First-principles data

crystal, symmetry, functional, E_form [eV atom⁻¹]
CuNiO₂, C2/m, r²SCAN, -0.95
ThSn2, Cmcm, r²SCAN, -0.58